{"formula": "Al2BiP", "sg": "I-42d, no. 122", "xc": "rSCAN", "directionally averaged hole effective mass (harmonic mean) [m_e]": 0.250}
{"formula": "Al8C2S3O5", "sg": "P1", "xc": "DFT (PBEsol)", "directionally averaged hole effective mass (harmonic mean) [m_e]": 2.022, "alloy formation enthalpy from the Cmc21 parent compounds Al4CO4 and Al4CS4 [meV/atom]": 81.34}
{"formula": "BaSn2O3", "sg": "Imma", "xc": "DFT (PBEsol)", "directionally averaged hole effective mass (harmonic mean) [m_e]": 0.338}
{"formula": "ZnHfO3", "sg": "R3c", "xc": "DFT (r2SCAN)", "remark": "doubtful", "directionally averaged hole effective mass (harmonic mean) [m_e]": 2.889}
{"formula": "C5Si2Sn", "sg": "I-4, no. 82", "xc": "GFN1-xTB (tight binding)", "directionally averaged hole effective mass (harmonic mean) [m_e]": 0.773, "GH [GPa]": 148.7, "E_VRH [GPa]": 370.2, "C11 [GPa]": 372.9, "C12 [GPa]": 178.3, "C13 [GPa]": 169.8}
{"formula": "Re2SSe2Te", "sg": "P-1, no. 2", "xc": "rev-vdW-DF2", "directionally averaged hole effective mass (harmonic mean) [m_e]": 0.817}
{"formula": "ordered InP0.75As0.25", "sg": "P3m1, no. 156", "xc": "r2SCAN+D3(BJ)-ATM", "directionally averaged hole effective mass (harmonic mean) [m_e]": 0.170}
{"formula": "Cs2BeO2", "sg": "C2/m", "xc": "DFT (LDA)", "directionally averaged hole effective mass (harmonic mean) [m_e]": 4.268}
{"formula": "Al2B2CaO7", "sg": "R-3c, no. 167", "xc": "DFT (r2SCAN)", "remark": "doubtful", "directionally averaged hole effective mass (harmonic mean) [m_e]": 4.400}
{"formula": "PtS3Se7Sn4", "sg": "Cm, no. 8", "xc": "rVV10", "remark": "doubtful: differences from other cells or methods may come from unequal k-meshes, smearings or other settings", "directionally averaged hole effective mass (harmonic mean) [m_e]": 0.395}
{"formula": "Ca2KRbSb2", "sg": "P4mm, no. 99", "xc": "HSEsol", "directionally averaged hole effective mass (harmonic mean) [m_e]": 2.058}
{"formula": "OSn", "sg": "Pca21, no. 29", "case": "atomically thin sheet, 1 monolayer", "xc": "r2SCAN+rVV10", "directionally averaged hole effective mass (harmonic mean) [m_e]": 0.927}
{"formula": "HfS2Se2Zr", "sg": "C2/m, no. 12", "case": "atomically thin sheet, 2-layer", "xc": "r2SCAN+D3(BJ)", "directionally averaged hole effective mass (harmonic mean) [m_e]": 0.237}
{"formula": "CdHg2Se4Sn", "sg": "Pmn21, no. 31", "xc": "DFT (PBEsol)", "remark": "doubtful", "directionally averaged hole effective mass (harmonic mean) [m_e]": 0.798}
{"formula": "HgAlSCl", "sg": "P3m1", "xc": "OFR2", "directionally averaged hole effective mass (harmonic mean) [m_e]": 0.726}
{"formula": "AsIRa2", "sg": "R-3m, no. 166", "xc": "OFR2", "remark": "doubtful", "directionally averaged hole effective mass (harmonic mean) [m_e]": 1.440}
{"formula": "H4ISb", "sg": "P4/nmm, no. 129", "xc": "vdW-DF3-opt2", "directionally averaged hole effective mass (harmonic mean) [m_e]": 0.717, "maximum zone-centre phonon frequency ω_max of the modelled cell [cm⁻¹]": 1883}
{"formula": "CsRbLi2Cd2Te4", "sg": "C222", "xc": "MS2", "directionally averaged hole effective mass (harmonic mean) [m_e]": 0.591}
{"formula": "NaIrS2", "sg": "P-3m1", "xc": "DFT (LDA)", "directionally averaged hole effective mass (harmonic mean) [m_e]": 0.860}
{"formula": "MoS3SeW", "sg": "Pmn21, no. 31", "case": "atomically thin sheet, 3-layer", "xc": "rVV10", "directionally averaged hole effective mass (harmonic mean) [m_e]": 0.999}
{"formula": "CoPTe", "sg": "P213, no. 198", "xc": "mTASK", "directionally averaged hole effective mass (harmonic mean) [m_e]": 0.324}
{"formula": "Cs2TiClBr5", "sg": "I4mm", "xc": "DFT (LDA)", "remark": "doubtful", "directionally averaged hole effective mass (harmonic mean) [m_e]": 1.441}
{"formula": "Ag2Ba2S2Se", "sg": "C2/m, no. 12", "xc": "rMS-RPBEl", "remark": "doubtful", "directionally averaged hole effective mass (harmonic mean) [m_e]": 0.627}
{"formula": "CdI6Pb2", "sg": "P-31m, no. 162", "xc": "PBEsol+D3(BJ)", "directionally averaged hole effective mass (harmonic mean) [m_e]": 0.745}